{"compound": "AsCd₃I₃", "space_group": "Cm", "method": "HSE", "theoretical minimum direct band gap [eV]": 1.74}
{"compound": "Mo₃NaS₆", "space_group": "P6₃22", "method": "r²SCAN", "formation energy per atom [eV/atom]": -1.0}
{"compound": "MAX-phase AuC₂Ti₃", "method": "r²SCAN", "formation energy per atom [eV/atom]": -0.9}
{"compound": "HgNaSb", "space_group": "P4/nmm", "method": "r²SCAN", "crystallographic density Dx [g/cm^3]": 6.89, "cohesive energy per atom [eV/atom]": 1.63, "density of states at the Fermi level [per eV per atom]": 0.25}
{"compound": "N₂OTe₃Th₃", "space_group": "P4̄m2", "method": "r²SCAN+rVV10", "formation energy per atom [eV/atom]": -2.1}
{"compound": "Ge₃SiU₅", "space_group": "P6₃/mcm", "method": "GGA-PBE", "maximum local magnetic moment [μ_B]": 1.26, "spontaneous magnetization [T]": 0.00, "magnitude of the spin polarization at the Fermi level [%]": 0.0, "energy advantage of parallel spin alignment over the best alternative arrangement [meV per magnetic atom]": -16}
{"compound": "rutile-type O₂Ru", "method": "r²SCAN+rVV10", "maximum local magnetic moment [μ_B]": 0.73, "spontaneous magnetization [T]": 0.00, "magnitude of the spin polarization at the Fermi level [%]": 0.0, "energy advantage of parallel spin alignment over the best alternative arrangement [meV per magnetic atom]": -26}
{"compound": "LiSiP", "space_group": "Imm2", "method": "HSEsol", "magnetic moment per atom [μ_B/atom]": 0.0}
{"compound": "F₂OPd₂", "space_group": "I4₁/amd", "method": "r²SCAN", "crystallographic density Dx [g/cm^3]": 4.72, "energy above the convex hull of competing phases [meV/atom]": 107, "cohesive energy per atom [eV/atom]": 3.53}
{"compound": "cubic perovskite H₃PdSr", "system": "compare: elements", "method": "RPBE", "DFT-RPBE band gap energy Eg [eV]": 0.00}
{"compound": "Ca₃GeMn₃Sn₂", "space_group": "P6̄2m", "method": "r²SCAN", "remark": "the magnetic order is undecided", "magnetic moment per atom [μ_B/atom]": 0.0}
{"compound": "BaOSZn", "space_group": "Cmcm", "system": "start: r²SCAN", "method": "G0W0@r²SCAN", "smallest vertical quasi-particle gap at the G₀W₀ level with an r²SCAN reference [eV]": 4.16, "r2SCAN-based G0W0 direct–fundamental gap difference [eV]": 0.28}
{"compound": "Al₄MnPt₁₅", "space_group": "Cmmm", "method": "r²SCAN", "remark": "the magnetic order is undecided", "magnetic moment per atom [μ_B/atom]": 0.0}
{"compound": "AgHgRbTe₂", "space_group": "P2/m", "method": "HSEsol", "magnetic moment per atom [μ_B/atom]": 0.0}
{"compound": "Cr₈Fe₃S₁₆", "space_group": "P4̄m2", "method": "r²SCAN", "atomic volume [Å³/atom]": 18}
{"compound": "IrScY₂", "space_group": "P2₁/c", "method": "r²SCAN", "crystallographic density Dx [g/cm^3]": 6.78, "energy above the convex hull of competing phases [meV/atom]": 27, "cohesive energy per atom [eV/atom]": 5.46, "density of states at the Fermi level [per eV per atom]": 1.05}
{"compound": "L21 Cu₂InTi", "system": "element: H", "method": "r²SCAN", "avg. E_bind of interstitial H [eV/atom]": -0.21, "volumetric strain ΔV/V0 due to filling with H [%]": 30.1, "inserted H per f.u.": 4, "decomposition energy after filling with hydrogen (negative if stable) [meV/atom]": 246, "ΔV per inserted H atom [Å³]": 4.5}
{"compound": "Li3InO3", "space_group": "P-31c", "method": "r²SCAN", "magnetic moment per atom [μ_B/atom]": 0.0}
{"compound": "Co₄Cs₄O₉", "space_group": "P1", "method": "r²SCAN+U", "maximum local magnetic moment [μ_B]": 2.85, "spontaneous magnetization [T]": 0.00, "energy advantage of parallel spin alignment over the best alternative arrangement [meV per magnetic atom]": -340.5}
{"compound": "MnO₆Pa₂", "space_group": "Cmcm", "method": "r²SCAN+U", "magnetic moment per atom [μ_B/atom]": 0.0}
{"compound": "1T-LiSe₂Ti", "method": "r²SCAN+rVV10", "formation energy per atom [eV/atom]": -1.4}
{"compound": "YbPt", "space_group": "Pnma", "method": "r²SCAN", "magnetic moment per atom [μ_B/atom]": 0.0}
{"compound": "NiS₄Zr₂", "space_group": "Pm", "method": "r²SCAN", "theoretical minimum direct band gap [eV]": 0.63}
{"compound": "IrZn₆", "space_group": "Cmmm", "method": "r²SCAN", "crystallographic density Dx [g/cm^3]": 9.34, "energy above the convex hull of competing phases [meV/atom]": 23, "cohesive energy per atom [eV/atom]": 2.47, "density of states at the Fermi level [per eV per atom]": 0.29}
{"compound": "NaN3", "space_group": "R-3m", "method": "GGA-PBE", "atomic volume [Å³/atom]": 15}
{"compound": "RbCdBi", "space_group": "P63/mmc", "method": "r²SCAN", "formation energy per atom [eV/atom]": -0.4}
{"compound": "LiNiPd₂", "space_group": "I4/mmm", "method": "r²SCAN", "atomic volume [Å³/atom]": 13}
{"compound": "CCr₂F₂", "space_group": "P3̄m1", "method": "r²SCAN+rVV10", "theoretical minimum direct band gap [eV]": 1.99}
{"compound": "LiO₆Os₂", "space_group": "P4₂/mnm", "method": "r²SCAN", "atomic volume [Å³/atom]": 11}
{"compound": "monoclinic AgO", "method": "r²SCAN", "crystallographic density Dx [g/cm^3]": 7.59, "energy above the convex hull of competing phases [meV/atom]": -30, "lab value": "density = 7.5 g/cm³ (298 K)"}
{"compound": "Ca₃Co₂MgNi₆", "space_group": "Pm", "method": "GGA-PBE", "crystallographic density Dx [g/cm^3]": 5.65, "energy above the convex hull of competing phases [meV/atom]": 46, "cohesive energy per atom [eV/atom]": 3.93, "density of states at the Fermi level [per eV per atom]": 0.86}
{"compound": "BeWN2", "space_group": "R3m", "method": "r²SCAN", "formation energy per atom [eV/atom]": -0.9}